Simulation summary

crystal, symmetry, system, functional, remark, result
alpha-OSn, -, "two-dimensional crystal, 2 layers", LDA, -, cleavage energy 0.5 J/m²
Ni6ZnGa8, R-3, "neutral Ga vacancy (6-fold site), 30-atom cell, from the pure elements", PET-OMat-S (machine-learned potential), -, formation energy E_f 1.9 eV
rhombohedral C4HfNbTa2, "R3m, #160", "substitutional Pb impurity at the Hf site (PbHf), 1 in 4", r²SCAN-L, -, DOS near E_F (about ±0.4 eV) 0.328 states/eV per atom
trigonal Mo5NbP7Ta, "P3m1, #156", "substitutional As impurity at the P site (AsP) (site 2 of 7), 1 in 21", HSE, -, substitutional energy 0.9 eV
monoclinic AlC4Ta2Ti, "P2/m, #10", -, r²SCAN, -, DOS near E_F (about ±0.4 eV) 0.207 states/eV per atom
tetragonal CoGa4Rh3, "P4/mmm, #123", -, GGA-PBEsol, -, isotropic aggregate V_S 2.797 km/s; Θ_D (elastic) 397.4 K
rhombohedral O6RuSr3, "R-3, #148", "neutral O vacancy (VO) (site 2 of 2), 40-atom cell, from the pure elements", AM05, doubtful: it includes the strain energy of another functional's geometry, formation energy E_f 2.5 eV
orthorhombic GeNbPt (001), "Pnma, #62", 7.5 Å film, r²SCAN+SOC, doubtful: it includes the strain energy of another functional's geometry, surface energy per unit area 1.9 J/m²
trigonal Hg2STe2Zn (11-20), "P3m1, #156", 4.4 Å film, HSEsol, -, theoretical min. direct gap 2.313 eV
YCo2Ge2, I4/mmm, "(100) surface, 3.9 Å film", PBEsol+DMFT, -, max. long-lived d moment (PM state) 0.317 Bohr magnetons; largest equal-time local magnetic moment of any d shell 1.427 Bohr magnetons; mass enhancement m*/m 1.441
monoclinic Pt2Se5TeZr, "Cm, #8", "two-dimensional crystal, 1 layer", HSE06+D3, doubtful, electron affinity χ 4.3 eV
orthorhombic Ru4Si3Ti, "Pmmm, #47", -, HSEsol, -, theoretical band-gap energy 0.0 eV
monoclinic Pb6S2SeTe3, "C2, #5", "neutral O interstitial (O_i), 36-atom cell, from the pure elements", vdW-DF2, doubtful: it includes the strain energy of another functional's geometry, formation energy E_f 0.5 eV
tetragonal Mo5Nb2Ti, "I4/mmm, #139", "substitutional Cr impurity at the Mo site (CrMo) (next to 2 Mo, 4 Nb and 2 Ti), 20% Cr", r²SCAN, -, DOS near E_F (about ±0.4 eV) 0.888 states/eV per atom
La2AgCu3Al4, P-4m2, "neutral La-on-Cu antisite (4-fold site), 30-atom cell", r²SCAN, -, mean outward displacement of first-shell atoms from the defect site 0.403 Å; greatest distance moved by any host atom 0.407 Å
ZrRuPdGa, I-4m2, "neutral Ru-on-Zr antisite, 32-atom cell, from the pure elements", r²SCAN, -, formation energy E_f 2.6 eV